First-principles data

With r²SCAN+rVV10, we obtain for a polar o-phase (Pca21) Hf0.5Zr0.5O2 (011) film with 8 layers of metal ions and vacuum on both sides (polar axis c, Hf and Zr in alternate planes, with 3 × (O replaced by 2 F) on each face per 37 Å² cell) (remark: not checked against measurements; the k-mesh can miss a band edge) an electron affinity (polarization's negative face) of 5.02 eV and a calculated band gap (counting any surface states) of 4.34 eV. Calculations on an unsupported 6-cation-layer HfO2 (-111) slab cleaved from the monoclinic P21/c phase (bare, doped with 1 Be for Hf and 1 O vacancy per 44 Å² cell, dopants in the second cation layer) with r²SCAN+rVV10 (remark: not checked against measurements; includes a move of the O vacancy to the surface; the k-mesh can miss a band edge) yield an electron affinity (face near the dopants) of 2.32 eV.